Simulation summary

Q: What does DFT-r2SCAN give for MgRuAs in Pnma?
A: The unsigned quadrupole coupling constant (QCC) of Ru is 30.1 MHz, the max. NQR freq. (Ru) is 8.59 MHz, the electric field gradient Vzz at As is 9.68 ×10²¹ V/m², the EFG asymmetry parameter η at the As site is 0.54, the unsigned quadrupole coupling constant (QCC) of As is 72.8 MHz and the max. NQR freq. (As) is 38.1 MHz.

Q: What does r²SCAN+rVV10 give for Rb2SrPuBr8 in P2/m?
A: The volume per atom is 39.5 Å^3/atom.

Task: estimate the DFT-r2SCAN result for La₅Sn₃As in P6₃/mcm.
Answer: DOS(EF) (with SOC) 0.13 per eV per atom

Q: What does DFT-r2SCAN give for ScPd₂In₇ in I4/mmm?
A: The Sc-3d N(EF) per eV per Sc atom is 0.63, the Pd-4d N(EF) per eV per Pd atom is 0.12, the In-5s N(EF) per eV per In atom is 0.062 and the In-5p N(EF) per eV per In atom is 0.22.

Q: What does DFT-r2SCAN give for CaMgZnAl in F4̄3m?
A: The volume per atom is 21.1 Å^3/atom.

Q: What does DFT-r2SCAN give for MoSBr in F4̄3m?
A: The mean Bader effective charge QB of Mo is 1.21 e, the mean Bader effective charge QB of S is -0.69 e and the mean Bader effective charge QB of Br is -0.52 e.

Task: estimate the DFT-r2SCAN result for Dy₂Al in Pnma.
Answer: real part of the dielectric function at 633 nm 0.08 and imaginary permittivity ε″ at 633 nm 19

Q: What does DFT-r2SCAN give for Sc₅Al₂ in R3̄m?
A: The bare plasma frequency ωpl is 2.06 eV, the square root of the mean-square Fermi velocity is 2.02 ×10⁵ m/s, the bulk resistivity × electron mean free path is 25.1 ×10⁻¹⁶ Ω m², the plasma frequency along the direction where it is lowest is 1.71 eV, the ωp,max is 2.22 eV and the resistivity × MFP along the best axis is 21.5 ×10⁻¹⁶ Ω m².

Q: What does DFT-r2SCAN give for ScIrGa₄Al in P4/mmm?
A: The resistivity–mean free path product along the worst axis is 20.6 ×10⁻¹⁶ Ω m².

Q: What does r²SCAN+U give for TlCu₂O₂ in Imma?
A: The E_above_hull is 0.0 meV/atom, the theoretical density is 8.01 g/cc and the formation energy with SOC is -0.694 eV atom⁻¹.

Q: What does DFT-r2SCAN give for Fe₃Co in Imma?
A: The electric field gradient Vzz at Co is -1.53 ×10²¹ V/m², the EFG asymmetry parameter η at the Co site is 0.19, the unsigned quadrupole coupling constant (QCC) of Co is 15.5 MHz and the max. NQR freq. (Co) is 3.31 MHz.

Task: estimate the r²SCAN+rVV10 result for Sr₆N₂Te₃ in I4/mmm.
Answer: N 2p PDOS per atom integrated over occupied states 4.9, occupied N 2p band center relative to the valence band maximum -0.69 eV, Te 5s PDOS per atom integrated over occupied states 1.8, occupied Te 5s band center relative to the valence band maximum -11.12 eV, Te 5p PDOS per atom integrated over occupied states 5.3 and occupied Te 5p band center relative to the valence band maximum -2.76 eV

Task: estimate the DFT-r2SCAN result for MgTa4Se8 in P63/mmc.
Answer: mean Bader effective charge QB of Mg 1.69 e, mean Bader effective charge QB of Ta 1.53 e and mean Bader effective charge QB of Se -0.98 e

Q: What does r²SCAN+U give for CoGaTeO₆ in C2/c?
A: The nearest-neighbour Te–O distance is 1.92 Å, the nearest-neighbour Ga–O distance is 1.97 Å and the nearest-neighbour Co–O distance is 2.03 Å.

Q: What does DFT-r2SCAN give for the Mössbauer hyperfine parameters of 119Sn in SrMgCuSn₂ in I4̄m2?
A: The Sn isomer shift relative to CaSnO₃ or SnO₂ is 1.88 mm/s, the Sn quadrupole splitting is 1.04 mm/s, the electric field gradient Vzz at Sn is -11.2 ×10²¹ V/m² and the EFG asymmetry parameter η at the Sn site is 0.89.

Task: estimate the DFT-r2SCAN result for BaCrN₃ in P2₁/m.
Answer: heat of formation -0.76 eV atom⁻¹

Task: estimate the DFT-r2SCAN result for AgBi₅Nb₄O₁₈ in Cm.
Answer: mean Bader effective charge QB of Ag 0.72 e, mean Bader effective charge QB of Bi 1.99 e, mean Bader effective charge QB of Nb 2.85 e and mean Bader effective charge QB of O -1.23 e

Task: estimate the r²SCAN+rVV10 result for Ca₃OTe₂ in C2/c.
Answer: electric field gradient Vzz at O -0.47 ×10²¹ V/m², EFG asymmetry parameter η at the O site 0.62, unsigned quadrupole coupling constant (QCC) of O 0.288 MHz and max. NQR freq. (O) 0.081 MHz

Task: estimate the r²SCAN+U+rVV10 result for RbTlNiBr₆ in P312.
Answer: E_above_hull 42 meV/atom, theoretical density 4.48 g/cc and formation energy with SOC -0.893 eV atom⁻¹

Task: estimate the DFT-r2SCAN result for TiRhCu2 in I4/mmm.
Answer: first-neighbor distance r(Cu–Cu) 2.52 Å and nearest-neighbour Ti–Rh distance 2.52 Å

Q: What does DFT-r2SCAN give for Ca2CuAg in P21/m?
A: The rigidity modulus is 17.5 GPa, the E is 45.7 GPa, the Poisson coefficient is 0.31, the theoretical density is 4.13 g/cc, the inverse volume compressibility is 39.0 GPa and the universal anisotropy index A^U is 0.45.

Q: What does DFT-HSE06 give for La₃Ag₃Bi₄ in I4̄3d?
A: The theoretical minimum direct energy gap is 0.92 eV, the theoretical electronic band gap Eg with SOC included is 0.47 eV and the theoretical min. direct gap (incl. SOC) is 0.68 eV.

Q: What does DFT-r2SCAN give for Cu5Au4Al in P-1?
A: The stiffness matrix element C45 is 5.5 GPa, the stiffness matrix element C46 is 6.5 GPa and the stiffness matrix element C56 is 13.7 GPa.

Task: estimate the r²SCAN shifted to the HSE06 gap result for CsPm₃F₁₀ in Fm3̄m (remark: 4f levels left out).
Answer: long-wavelength index of refraction 1.55, ε∞ 2.40, n at 589 nm 1.56, Abbe number 94, direct absorption edge (α = 1 μm⁻¹) 9.26 eV and theoretical absorption edge offset above Eg 0.13 eV

Q: What does DFT-r2SCAN give for Ca₂ZrIr₄Ga₃ in P4̄m2?
A: The volume per atom is 19.0 Å^3/atom.

Task: estimate the r²SCAN+rVV10 result for ordered Mg₀.₅Cd₀.₅Te in Cm.
Answer: electron density-of-states effective mass 0.16 m_0, effective density of states for electrons at T = 300 K 1.6e+18 cm^-3, energy offset of the second conduction band from the first 0.68 eV, hole effective mass 0.78 m_0, hole DOS effective mass 1.5 m_0 and 300 K effective density of valence-band states NV 4.8e+19 cm^-3

Task: estimate the DFT-HSE06 result for BaYFe4O7 in P21.
Answer: theoretical minimum direct energy gap 2.34 eV

Q: What does DFT-r2SCAN give for LaIrC₂ in Cc?
A: The 400–700 nm absorption cross section per volume of a sphere in water in the small-particle limit is 10 μm²/μm³ and the 700–1350 nm absorption cross section per volume of a sphere in water in the small-particle limit is 2.5 μm²/μm³.

Task: estimate the DFT-HSE06 result for Cs₃Sm₂BiTe₆ in C2/m (remark: 4f levels left out).
Answer: theoretical bandgap energy 2.49 eV

Task: estimate the r²SCAN shifted to the HSE06 gap result for AcAu₃Sc₄O₁₂ in Im3̄.
Answer: long-wavelength index of refraction 2.26, ε∞ 5.11, n at 589 nm 2.34, Abbe number 21, direct absorption edge (α = 1 μm⁻¹) 3.54 eV and theoretical absorption edge offset above Eg 0.19 eV

Task: estimate the DFT-r2SCAN result for Hf₄SnC₂Bi in P6̄m2.
Answer: mean Bader effective charge QB of Hf 1.64 e, mean Bader effective charge QB of Sn -1.00 e, mean Bader effective charge QB of C -2.30 e and mean Bader effective charge QB of Bi -0.95 e

Task: estimate the r²SCAN+U result for BiMnCr₂O₈ in Cmmm.
Answer: μ_0M_s 0.18 T and spin polarization at EF 100 %